[r2SCAN ΔSCF on r2SCAN+rVV10 geometries] bare W(110) surface, surface W atom (bonded to 10 W, and to N of the adsorbate; level with the adsorbate-free surface's top heavy atom) beside reacted NF3 (split into N (on W) and 3 × F (on W)), adsorption density 0.88 nm⁻² (remark: its lab check passed, but had no case like this; other products may be lower): core-level W 4f7/2 binding energy (from the Fermi level, calibrated to one measured line) = 31.31 eV, core-level W 4f7/2 binding-energy shift (relative to the substrate's own line) = -0.08 eV, initial-state part of the W 4f7/2 shift (relative to the substrate's own line) = 0.05 eV, final-state (screening) part of the W 4f7/2 shift (relative to the substrate's own line) = -0.13 eV